Calculated properties

NaN₅ [Cm] | HSE | total magnetic moment per atom 0.00 μ_B/atom
LuSiO₂N [P2₁] | r²SCAN | total magnetic moment per atom 0.00 μ_B/atom
V₂H [P4₂] | r²SCAN | total magnetic moment per atom 0.00 μ_B/atom
Ti₅W₂B₁₀C₂ [R3̄m] | r²SCAN | total magnetic moment per atom 0.00 μ_B/atom
SiB₂O₅ [P2₁] | GGA-PBE | total magnetic moment per atom 0.00 μ_B/atom
CaHfN₂ [R3̄m] | r2SCAN+rVV10 | total magnetic moment per atom 0.00 μ_B/atom
Cs2(BF4)Cl [I4/mcm] | GGA-PBEsol | total magnetic moment per atom 0.00 μ_B/atom
Cs2PtAs2 [Cmcm] | GGA-PBE | total magnetic moment per atom 0.00 μ_B/atom
FeCo₄Al₃ [Im3̄m] | GGA-PBE | total magnetic moment per atom 0.62 μ_B/atom
Fe₃GaAs [P6̄m2] | r²SCAN | total magnetic moment per atom 1.44 μ_B/atom
ScGaO3 [R-3] | GGA-PBE | total magnetic moment per atom 0.00 μ_B/atom
FeGaReO₆ [P4̄2₁m] | r2SCAN+rVV10 | total magnetic moment per atom 0.00 μ_B/atom
V₂CH [R3̄m] | GGA-PBE | total magnetic moment per atom 0.00 μ_B/atom
Cu3Fe5O12 [Im-3] | r2SCAN+U (remark: the magnetic order is undecided) | total magnetic moment per atom 0.21 μ_B/atom
AlSiB6 [Cmmm] | GGA-PBE | total magnetic moment per atom 0.00 μ_B/atom
Be₂MnO₃ [Cc] | r2SCAN+U | total magnetic moment per atom 0.00 μ_B/atom
Li₂MnCl₄ [Imma] | r2SCAN+rVV10 | total magnetic moment per atom 0.00 μ_B/atom
Cr2VO5 [P-1] | PBE+U | total magnetic moment per atom 0.88 μ_B/atom
Ba2NiPoO6 [Fm-3m] | PBE0 | total magnetic moment per atom 0.00 μ_B/atom
Li₄In [I4/m] | r²SCAN | total magnetic moment per atom 0.00 μ_B/atom
MgMn₂Ni₃As₃ [Imm2] | r²SCAN | total magnetic moment per atom 0.84 μ_B/atom
MgNi(OH)₆ [P1] | r2SCAN+U+rVV10 | total magnetic moment per atom 0.00 μ_B/atom
TaW3C [P4/nmm] | r²SCAN | total magnetic moment per atom 0.00 μ_B/atom
LiCr₂O₄ [Imma] | r2SCAN+U | total magnetic moment per atom 0.00 μ_B/atom
CsCrBr₂Cl [C222₁] | r2SCAN+rVV10 | total magnetic moment per atom 0.00 μ_B/atom
Cs₃Cr₄O₁₂ [R3] | r2SCAN+rVV10 | total magnetic moment per atom 0.00 μ_B/atom
Cs₂CoF₅ [Fmm2] | r²SCAN | total magnetic moment per atom 0.50 μ_B/atom
Na₃LaS₃ [Pm3̄m] | r2SCAN+rVV10 | total magnetic moment per atom 0.00 μ_B/atom
cubic perovskite TlCaF₃ | HSE | total magnetic moment per atom 0.00 μ_B/atom
TiV₂O₇ [P6₃/mmc] | r²SCAN | total magnetic moment per atom 0.00 μ_B/atom
NbNS [P3m1] | r2SCAN+rVV10 | total magnetic moment per atom 0.00 μ_B/atom
Hf₃Co₄CuB₂ [P4/mbm] | r²SCAN | total magnetic moment per atom 0.39 μ_B/atom